First-principles data

RPBE predicts that the Clᵢ defect in Al₃Ni (Pnma, no. 62) (remark: not checked against measurements; a host atom left its site as it relaxed) has a formation energy relative to that of Cl's most stable site (extreme Al-rich limit, where a native defect costs no energy) of 1.41 eV, a formation energy relative to that of Cl's most stable site (extreme Ni-rich limit, where a native defect costs no energy) of 1.34 eV and a formation energy relative to that of Cl's most stable site (chemical potentials midway between their two extremes) of 1.06 eV. ωB97M-V//ωB97X-D3(BJ) gives the WCl₅·(CH₃)₃CNH₂ adduct preceding gas-phase protolysis to W((CH₃)₃CNH)Cl₄ and HCl (2S+1 = 2) (remark: not checked against measurements; strong spin-orbit coupling is left out) an enthalpy at 298 K relative to the separated reactants of -129.9 kJ/mol. r2SCAN+rVV10 predicts that perovskite-structured BaSnO₃ ((110) film at -2% biaxial strain, space group Cmmm, pseudocubic axes a ≤ b) (remark: this method missed its lab check; functionals give different space groups; r2SCAN+rVV10 missed a lab check of how strain shifts anatase's soft mode) has a soft-mode frequency along a of 132 cm-1, a soft-mode frequency along b of 132 cm-1, a soft-mode frequency along c of 144 cm-1, a soft-mode share of the ionic permittivity along a of 0.18, a soft-mode share of the ionic permittivity along b of 0.18 and a soft-mode share of the ionic permittivity along c of 0.27. PBE0-D3(BJ) on r2SCAN+rVV10 geometries gives the reaction Si-N + H2S → Si-SH + H-N of one molecule with one Si-N bond in amorphous hydrogenated silicon carbonitride (a-SiCN:H) containing 39 at.% hydrogen (Si₃₆N₂₂C₂₈H₅₄ model) (site: one bond selected for low TS energy, length: 1.71 Å, attacked Si neighbours: 4 N, leaving N neighbours: 1 H + 2 Si, angles to the bond at N: 112°, 127°) (remark: the glass is a bond-switching model; the attacked bond doesn't fully break; a higher saddle may lie on the way; the product is barely a minimum) a calculated gap of the cell at Γ (at the transition state) of 5.18 eV. PBE0-D3(BJ) predicts that the gas-phase reaction CrO2(OiPr)2 → CrO2(OH)(OiPr) + propene has a magnitude of the transition state's imaginary frequency of 966 cm-1, a C-H distance in the transition state (breaking bond) of 1.206 Å, a O-C distance in the transition state (breaking bond) of 2.311 Å and a O-H distance in the transition state (forming bond) of 1.583 Å. transition-state theory on r2SCAN+rVV10 predicts that the reaction N-H* + Hf(MeCp)2Me(OMe) → N-Hf(MeCp)2Me* + MeOH (Hf(MeCp)2Me(OMe) = methoxo(methyl)bis(methylcyclopentadienyl)hafnium) at a full inhibitor layer of acetic acid (bound by AcOH + NH2* → C2H3O2* + NH3; 4.3 per nm²), less one molecule per cell, on a-Si₃N₄ surface bearing 4.3 NH₂ groups and 4.3 NH groups per nm² (in-plane cell area 1.16 nm², pressure of the gas 10 Pa) (remark: not checked against measurements; a spectator ligand has slipped on or left its metal; its edge-sharing tetrahedra may be unusually reactive; one patch of a glass that a learned potential made; the slab has a lower form; with estimated vibrations) has a log10 of the prefactor of the reaction from the adsorbed state in s⁻¹ (250 °C) of 9.8 and a log10 of the rate constant of the reaction from the adsorbed state in s⁻¹ (250 °C) of -13.2. r2SCAN on r2SCAN+rVV10 geometries predicts that one Kr atom in amorphous fluorinated silicon oxide (SiOF) with 7 at.% fluorine (simulation cell Si₃₆F₈O₆₈) (at the migration bottleneck of one glass model, inside a ring with 11 Si and 11 O members, centred 2.11 Å from the nearest atom before gas insertion, tightest contact 2.88 Å from guest Kr to host O) (remark: not checked against measurements; the glass is a bond-switching model) has a barrier to permeation (highest point of the easiest path through the glass, relative to the free gas) of 1.22 eV and a barrier to diffusion (highest point of the easiest path through the glass, relative to the lowest site) of 1.23 eV. r2SCAN + Landauer transport gives W substituting for Ti at the (011) twin boundary in C54 TiSi2 (0.88 solute atoms per nm², with a the shortest axis and c the longest) (remark: this method missed its lab check on pure metals' clean boundaries; the solute hardly binds there; the solute's site lies off the boundary plane; may not be converged) a specific resistance added to the clean boundary's of 0.134 fΩ m², a specific resistance of 0.961 fΩ m², a mean electron reflection probability of 37.0 % and a Landauer conductance per area of 0.3854 ×10¹⁵ S/m². HISS predicts that F on O's site in amorphous In-Ga-Zn oxide (In:Ga:Zn = 1:3:6) (at an O site originally bonded to Zn at 1.92 Å, Zn at 1.97 Å, Ga at 2.03 Å, In at 2.23 Å, Fermi level at the conduction band minimum, against ½F2 and ½O2) (remark: a learned potential made the glass; not checked against measurements; one site in one model; a lower form of another sort isn't counted) has a formation energy (charge +1) of -0.03 eV. r2SCAN-D4//ωB97X-D3(BJ) predicts that the gas-phase silylation Zn(C2H5)2 + SiH4 → Zn(C2H5)(SiH3) + C2H6 (remark: not checked against measurements) has an activation enthalpy at 298 K (from separated reactants, singlet path) of 139.7 kJ/mol. HSE06 hybrid DFT predicts that molybdenum (remark: not checked against measurements) has a Fermi surface area summed over both spins of 45.2 Å⁻², a mean Fermi velocity of 10.7 ×10⁵ m/s and a density of states at the Fermi level of 0.436 states/(eV atom). ωB97M-V//ωB97X-D3(BJ) predicts that the gas-phase dissociative electron attachment e⁻ + tBuOH → tBu + OH⁻ (parent molecule: tert-butanol) (remark: not checked against measurements) has a thermochemical threshold energy at 0 K of 2.33 eV. DD-PBE0 gives O vacancy in a-InGaZnO₄ (quench rate 3 K/ps) (remark: a learned potential made the glass; not checked against measurements; in r2SCAN it would probably ionise first at most sites; a larger cell would probably lower r2SCAN's barrier at most sites) a standard deviation over sites of the lowest single-hop barrier (charge 0, the vacancy moves) of 0.53 eV. r2SCAN meta-GGA predicts that a nearest-neighbor Kᵢ–C_O pair in alpha-quartz silicon dioxide (charge +2, C1 symmetry, atom: the defect's C, with 1 O, 2 Si and 1 K as neighbours) has a single-atom (Einstein) wavenumber (stiffest axis, with all other atoms held) of 843 cm-1, a single-atom (Einstein) wavenumber (middle axis, with all other atoms held) of 681 cm-1 and a single-atom (Einstein) wavenumber (softest axis, with all other atoms held) of 401 cm-1. LAK on r2SCAN geometries predicts that an O atom (bonded to 3 In and 1 Ga; 2.50 Å from the defect) at interstitial H (charge +1; as a hydroxyl; nearest metals In at 2.6 Å, In at 2.8 Å, Ga at 2.8 Å, In at 2.9 Å and Ga at 3.1 Å) in amorphous In-Ga-Zn-O (In:Ga:Zn = 2:1:1) (remark: such values missed their lab check; a learned potential made the glass) has a quadrupole coupling C_Q of ¹⁷O of 2.38 MHz. harmonic transition-state theory on optB88-vdW//rev-vdW-DF2 predicts that the reaction NH3* → NH2* + H* on Ru(0001) precovered with 2.9 tmm per nm² (1.02 nm² cell, tmm: trimethylenemethane) (remark: the same calculation in rev-vdW-DF2 missed its lab check on clean surfaces' barriers) has a log10 of the forward rate constant in s⁻¹ (200 °C) of 4.1, a log10 of the forward rate constant in s⁻¹ (300 °C) of 5.7, a log10 of the forward rate constant in s⁻¹ (400 °C) of 6.9, a log10 of the backward rate constant in s⁻¹ (300 °C, per site at unit coverages) of 1.2 and a log10 of the reaction probability per collision from the gas (300 °C, if the layer doesn't block it) of -9.5. r2SCAN meta-GGA predicts that layered hexagonal (held flat) Zn0.67Mg0.33O with Ge on 2.08% of the cation sites and compensating vacancies on 2.08% of the cation sites (stress-free, one quasi-random Zn30Mg16GeO48 cell) (remark: not checked against measurements) has an energy relative to the wurtzite phase of 34.3 meV per formula unit. r2SCAN meta-GGA gives a nearest-neighbor Ga_Al–C_Al pair in α-aluminium oxide (charge +1, C1 symmetry, local vibrational mode: the 3rd highest of 3, mostly of atoms other than the defect's C) (remark: its lab check passed, but had no case like this) a harmonic wavenumber of 1048 cm-1. r2SCAN meta-GGA predicts that wurtzite GaN with B on 2.08% of the cation sites (stress-free, one quasi-random Ga47BN48 cell, single domain) (remark: not checked against measurements) has an elastic constant C11 of 366 GPa, an elastic constant C12 of 133 GPa, an elastic constant C13 of 96 GPa, an elastic constant C33 of 404 GPa and an elastic constant C44 of 99 GPa. r2SCAN+rVV10 predicts that EtSH adsorbed on a free monolayer of MoS2, with one top S in 16 missing (non-dissociative adsorption, θ = 0.72 nm⁻²) (remark: not checked against measurements) has an adsorption energy (negative if bound) of -0.52 eV. scalar-relativistic CCSD(T) gives a two-atom system of uncharged Si and Te in free space (lowest potential curve found, separated-atom asymptote set to zero) (remark: not checked against measurements) an interaction energy (0.7 Å apart) of 493.9 eV, an interaction energy (0.8 Å apart) of 301.4 eV, an interaction energy (0.9 Å apart) of 189.1 eV, an interaction energy (1 Å apart) of 123.0 eV, an interaction energy (1.1 Å apart) of 82.21 eV and an interaction energy (1.2 Å apart) of 55.52 eV. RPBE predicts that the Σ15 (5-12)[11-2] symmetric tilt grain boundary in fcc Al (remark: the same calculation in r2SCAN missed its lab check) has a grain boundary energy of 0.466 J/m². r2SCAN-D4//ωB97X-D3(BJ) predicts that RuBr(g) + e⁻ → Ru(g) + Br⁻(g) (remark: not checked against measurements; includes a large, rough spin-orbit shift; an atom's spin-orbit lowering may be too small) has a thermochemical threshold energy at 0 K of -0.02 eV. harmonic transition-state theory on r2SCAN+rVV10//rev-vdW-DF2 gives *CHC → *C2 + *H on the Al/Ni-terminated NiAl(110) facet (remark: the same calculation in rev-vdW-DF2 missed its lab check on barriers) a log10 of the forward rate constant in s⁻¹ (200 °C) of 0.6, a log10 of the forward rate constant in s⁻¹ (300 °C) of 2.8, a log10 of the forward rate constant in s⁻¹ (400 °C) of 4.4 and a log10 of the backward rate constant in s⁻¹ (300 °C, per site at unit coverages) of 3.9.